Calculated properties

Within PBE+D3(BJ), GeSSe (P2₁/m) is found to have an average of the 6 shortest interatomic distances from the Ge site of 2.495 Å.
Within PBE, Ge₆SSe₅ (C2/m) is found to have an average of the 6 shortest interatomic distances from the Ge site of 2.814 Å.
Within r²SCAN, ordered GeS₁.₂₅Te₀.₂₅Se₀.₅ (Cm) is found to have an average of the 6 shortest interatomic distances from the Ge site of 2.515 Å.
CdGeSi₂O₇ (C2) was studied in PBE, where its average of the 6 shortest interatomic distances from the Ge site equals 1.931 Å.
Ge3SiO8 (C2/m) was studied in PBE, where its average of the 6 shortest interatomic distances from the Ge site equals 1.911 Å.
Within r²SCAN+rVV10, ordered GeS₀.₂₅Se₀.₂₅Te₀.₅ (Pm) is found to have an average of the 6 shortest interatomic distances from the Ge site of 2.966 Å.
Na₆GeWO₈ (P2) was studied in PBEsol, where its average of the 6 shortest interatomic distances from the Ge site equals 2.043 Å.
Within PBE+D3(BJ), ordered Ge₀.₂₅Sn₀.₇₅S₁.₂₅Se₀.₇₅ (Pm) is found to have an average of the 6 shortest interatomic distances from the Ge site of 2.504 Å.
ordered Ge₀.₇₅Sn₀.₂₅Se₀.₈₇₅Te₀.₁₂₅ (Pm) was studied in PBEsol, where its average of the 6 shortest interatomic distances from the Ge site equals 2.850 Å.
Ge8SSe3Te4 (C2/m) was studied in PBEsol, where its average of the 6 shortest interatomic distances from the Ge site equals 2.855 Å.
Within PBEsol, ZrGeO4 (C2/m) is found to have an average of the 6 shortest interatomic distances from the Ge site of 2.027 Å.
ordered Ge₀.₂₅Sn₀.₅Si₀.₂₅O₂ (C2/m) was studied in PBE, where its average of the 6 shortest interatomic distances from the Ge site equals 1.947 Å.
Within rev-vdW-DF2, GeMoS₂Se₂ (Cm) is found to have an average of the 6 shortest interatomic distances from the Ge site of 2.667 Å.
HfZrGe2O8 (C2/m) was studied in PBE, where its average of the 6 shortest interatomic distances from the Ge site equals 1.957 Å.
HfGeN₂ (C2/m) was studied in r²SCAN, where its average of the 6 shortest interatomic distances from the Ge site equals 2.462 Å.
Within PBEsol, Ta2TiVGe4 (P2/m) is found to have an average of the 6 shortest interatomic distances from the Ge site of 2.565 Å.